Calculated properties

Q: What does r2SCAN+rVV10 give for fluorinated α-Al2O3(0001) (15.3 bridging F/nm²) with adsorbed HCOOH (molecularly adsorbed at 0.73 per nm²)?
A: The deformation energy of the surface is 0.02 eV, the deformation energy of the adsorbate is 0.00 eV, the interaction energy of the deformed adsorbate and surface is -0.30 eV, the nonlocal dispersion term of the adsorption energy is -0.14 eV, the zero-point energy change on adsorption is 0.02 eV and the highest harmonic wavenumber of the adsorbate is 3693 cm-1.

Task: estimate the r2SCAN+rVV10 result for (3-aminopropyl)triethoxysilane adsorbed on Si(100)-(2×1), with one OH and one H on each dimer, and every OH on the same side of the row (molecularly adsorbed at 0.42 per nm²).
Answer: deformation energy of the surface 0.36 eV, deformation energy of the adsorbate 0.23 eV, interaction energy of the deformed adsorbate and surface -1.99 eV and nonlocal dispersion term of the adsorption energy -0.55 eV